Calculated properties

| Compound | Symmetry | Functional | Calculated smallest direct gap [eV] |
|---|---|---|---|
| tetragonal Sc<sub>2</sub>Ba<sub>3</sub>O<sub>5</sub>Te | P4/mmm, no. 123 | HSE06 | 2.73 |